Simulation summary

slab model of the antipolar orthorhombic Pbca ZrO2 (100) surface (free-standing, 3 cation layers), indexed on a 10.1 × 5.3 × 5.1 Å cell, bare by r2SCAN on r2SCAN+rVV10 geometries (remark: not checked against measurements; it may have no barrier to the lower form; only metastable) => surface energy (mean of both faces) 2.16 J/m2, energy relative to the bulk monoclinic (P21/c) phase 1242.6 meV per cation, magnitude of the difference between its faces' vacuum levels 0.34 eV
hydrogen-passivated silicon (001) 2×1 surface with one Ga neighbour in the top layer, at the nearest equivalent site not bonded to the reaction site, reaction H* + H* → H2(g) (recombinative desorption) at neighbouring atoms of two dimers in one row (Si-H and Si-H), no H on Ga, 2.36 nm² cell by rev-vdW-DF2//r2SCAN+rVV10 (remark: r2SCAN+rVV10 missed its lab check on barriers) => activation barrier 2.06 eV, reverse barrier (from the adsorbed products) -0.08 eV, overall barrier (largest rise from any state to a later one, desorption included) 2.22 eV
gas-phase reaction Si(OH)4 → Si(OH)3 + OH by ωB97M(2)//PBE0-D3(BJ) (remark: not checked against measurements) => bond dissociation enthalpy at 298 K 575.4 kJ/mol
adsorbate-free β-Ga2O3(010), reaction Ga* + 3 Hacac(g) → Ga vacancy holding 3 H + Ga(acac)3(g) at a top Ga atom (originally bonded to 3 O), 1.37 nm² cell by RPBE//r2SCAN+rVV10 (remark: r2SCAN+rVV10 missed its lab check on which materials etch; the surface is metastable, as it has a lower form) => overall reaction energy per atom removed -3.03 eV
clean Cu(111) surface, reaction [C5H4N]* + Hf(NEtMe)4 → NEtMe* + [C5H4N]Hf(NEtMe)3* (Hf(NEtMe)4 = tetrakis(ethylmethylamido)hafnium) at a full inhibitor layer of pyridine (bound by pyridine → C5H4N* + ½ H2; 4.7 per nm²), 1.48 nm² cell, gas at 10 Pa by transition-state theory on rev-vdW-DF2//r2SCAN+rVV10 (remark: not checked against measurements; a surface atom is drawn up, over an unknown barrier; from a constrained structure, not a true saddle; the final products' energy is unknown; with estimated vibrations) => log10 of the net rate per site in s⁻¹, ignoring competing reactions (150 °C) -41.5, log10 of the net rate per site in s⁻¹, ignoring competing reactions (250 °C) -34.4, log10 of the net rate per site in s⁻¹, ignoring competing reactions (350 °C) -29.5
4-layer stack of H-MoTe2 in AbA BcB AbA BcB stacking, sites lettered from the bottom, anions in capitals, doped by two symmetric gates, carriers at 300 K, atoms held fixed by rev-vdW-DF2 (remark: not checked against measurements) => share of the carriers on layer 3 from the bottom with 1×10¹³ holes per cm² 0.23, share of the carriers on layer 4 from the bottom with 1×10¹³ holes per cm² 0.26, share of the carriers on layer 1 from the bottom with 0.3×10¹³ holes per cm² 0.13, share of the carriers on layer 2 from the bottom with 0.3×10¹³ holes per cm² 0.40, share of the carriers on layer 3 from the bottom with 0.3×10¹³ holes per cm² 0.26, share of the carriers on layer 4 from the bottom with 0.3×10¹³ holes per cm² 0.20
gas-phase ion-pair formation e⁻ + Al(NEt2)3 → Al(NEt2)2⁻ + NEt2⁺ (rearranged) + e⁻ by r2SCAN-D4//ωB97X-D3(BJ) (remark: not checked against measurements) => thermochemical threshold energy at 0 K 7.81 eV
reaction Rh(acac)(CO)2* → Rh(acac)(CO)* + CO* on Rh(111) precovered with 5.7 NH per nm², 1.57 nm² cell, acac: acetylacetonate by rev-vdW-DF2 => Rh-C distance in the transition state (breaking bond) 2.65 Å, magnitude of the transition state's imaginary frequency (rigid slab) 240 cm-1, net Bader charge on the adsorbate in the transition state -0.51 e, zero-point correction to the forward barrier -0.03 eV
Al2CoY (space group Cmcm), r2SCAN structure, axes a < c < b by HSE06 hybrid DFT => mean Fermi velocity 4.83 ×10⁵ m/s
O vacancy with added S near the amorphous Al2O3/amorphous In3GaZn2O8 interface, 0.4 Å into the amorphous Al2O3 from interface 1 by HISS (remark: one site in one model; shallow levels aren't counted; the passivant doesn't stay bonded at the defect; its depth differs with its charge) => stable charge with the Fermi level at the VBM of amorphous In3GaZn2O8 4 e, stable charge with the Fermi level at the CBM of amorphous In3GaZn2O8 0.00 e
gas-phase reaction BiH2Br → BiH + HBr by ωB97M-V (remark: not checked against measurements; spin-contaminated; the products need a change of spin) => activation enthalpy at 298 K (one step) 133.0 kJ/mol, Gibbs energy of activation at 298 K and 1 bar (one step) 131 kJ/mol, Gibbs energy of activation at 500 K and 1 bar (one step) 129 kJ/mol, Gibbs energy of activation at 700 K and 1 bar (one step) 128 kJ/mol, activation entropy at 298 K and 1 bar (one step) 8 J/(mol K)
CoSi2 (space group Fm-3m), fluorite-type structure, under a constant hydrostatic pressure of 8 GPa, in shear on (001) along [110], other stresses relaxed, stress and strain counted from the hydrostatic state by r2SCAN meta-GGA (remark: not checked against measurements; approximate; only a few wavevectors were tested) => true stress at the first instability (by a soft phonon) 10.2 GPa, engineering shear strain at the first instability 10.5 %